Task: estimate the LDA on r2SCAN+rVV10 geometries result for a freestanding HfO<sub>2</sub> membrane with (001) faces and 6 cation layers, derived from the monoclinic P21/c polymorph (bare 2×1 supercell of 53 Å² with 2 Nd substituting for Hf and 1 O vacancy, dopants in cation layer 2 from the surface) (remark: the same calculation in r2SCAN+rVV10 missed its lab check; the doped film is only metastable with the dopants in the middle).
Answer: Nd dopant segregation energy from the center of the film (negative favors segregation) -0.350 eV per Nd